{"formula": "alpha-Al2O3", "sg": "R-3c", "case": "(N(O) + N(O)) complex, charge -1, spin 1/2, about C1 symmetry, nucleus: Al with 5 O at 1.87 to 1.98 Å and 1 N at 1.99 Å, 4.58 Å from the atom with the most spin", "xc": "r2SCAN on HSE06 geometries", "²⁷Al nuclear quadrupole coupling constant (NQCC) [MHz]": -2.50, "spin-up minus spin-down electron count in the atom's Voronoi cell [electrons]": 0.029}